DFT results

Formula; System; Method; Remark; log10(k/s⁻¹) from the adsorbed state at 400 °C
a-SiO2 slab with 4.1 surface OH per nm²; "reaction O-[C3H9Si]* + MoOF4 → O-MoOF3* + [C3H9Si]F at a full inhibitor layer of (dimethylamino)trimethylsilane (bound by SiMe3(NMe2) + H* → SiC3H9* + C2H7N; 2.8 per nm²), less one molecule per cell,, surface cell area 1.45 nm², p = 10 Pa"; transition-state theory on HSE06-D3(BJ)//r²SCAN+rVV10; "not checked against measurements; one patch of a glass that a learned potential made; the slab has a lower form; with estimated vibrations"; -0.8